{"compound": "Pd4AgGaP", "space_group": "P4/mmm", "method": "r2SCAN+D3(BJ)", "density of states within about 0.2 eV of the Fermi level [states/eV per atom]": 0.394}
{"compound": "HfZr3CN2", "space_group": "Imm2", "system": "on the lattice of HfNb3CN2", "method": "HSE06", "density of states within about 0.2 eV of the Fermi level [states/eV per atom]": 0.492}
{"compound": "Ge2In2S5", "space_group": "P-3m1", "method": "LAK", "density of states within about 0.2 eV of the Fermi level [states/eV per atom]": 0.172}
{"compound": "YZn3Al4", "space_group": "P4/mmm", "method": "HSE06", "density of states within about 0.2 eV of the Fermi level [states/eV per atom]": 0.146}
{"compound": "Ca2ScS3", "space_group": "P-3m1", "method": "r²SCAN", "density of states within about 0.2 eV of the Fermi level [states/eV per atom]": 0.296, "shear modulus (Hill average) [GPa]": 52.26, "Young's modulus (Hill average) [GPa]": 126.9, "elastic constant C11 [GPa]": 138.7, "elastic constant C12 [GPa]": 35.53, "elastic constant C13 [GPa]": 45.85}
{"compound": "ZrCu2Hg", "space_group": "Fm-3m", "method": "r2SCAN+SOC", "density of states within about 0.2 eV of the Fermi level [states/eV per atom]": 0.322, "mean Fermi velocity [10⁵ m/s]": 5.637}
{"compound": "ordered Hf0.5Zr0.5Pd", "space_group": "Pmmm", "system": "lattice parameters set to HfZrAu2 values", "method": "HISS", "density of states within about 0.2 eV of the Fermi level [states/eV per atom]": 0.751, "mean Fermi velocity [10⁵ m/s]": 5.450}
{"compound": "tungsten diphosphide (WP2)", "space_group": "Cmc21", "system": "+2% equibiaxial strain in (100)", "method": "PBEsol", "density of states within about 0.2 eV of the Fermi level [states/eV per atom]": 0.181, "energy relative to the unstrained cell [meV/atom]": 15.34, "mean in-plane stress, positive in tension [GPa]": 8.217}
{"compound": "Ca2MnO3", "space_group": "Immm", "system": "lattice parameters set to Ca2CuO3 values", "method": "r²SCAN", "density of states within about 0.2 eV of the Fermi level [states/eV per atom]": 0.117, "spin polarisation near the Fermi level [%]": 1.17, "largest spin moment on one atom [μB]": 3.098}
{"compound": "Ge3Si3C2", "space_group": "Pmm2", "method": "N12", "density of states within about 0.2 eV of the Fermi level [states/eV per atom]": 0.054}
{"compound": "ZrAuZn2", "space_group": "Fm-3m", "system": "lattice parameters set to TiAuZn2 values", "method": "vdW-DF-cx", "density of states within about 0.2 eV of the Fermi level [states/eV per atom]": 0.470, "mean Fermi velocity [10⁵ m/s]": 4.634}
{"compound": "CuPt4Al5", "space_group": "P4/m", "method": "TM", "density of states within about 0.2 eV of the Fermi level [states/eV per atom]": 0.319}
{"compound": "YFeSi", "space_group": "P4/nmm", "method": "PBEsol", "density of states within about 0.2 eV of the Fermi level [states/eV per atom]": 0.950}
{"compound": "Ti4C2AsSe", "space_group": "P-6m2", "method": "HSE06", "density of states within about 0.2 eV of the Fermi level [states/eV per atom]": 0.299}
{"compound": "ZrPtAg2", "space_group": "Cmcm", "system": "on the lattice of ZrPtPd2", "method": "SOGGA", "density of states within about 0.2 eV of the Fermi level [states/eV per atom]": 0.791}
{"compound": "Sc2HfIr2", "space_group": "P-3m1", "system": "uniaxially strained by +1.5% along [11-20]", "method": "LAK", "density of states within about 0.2 eV of the Fermi level [states/eV per atom]": 0.574}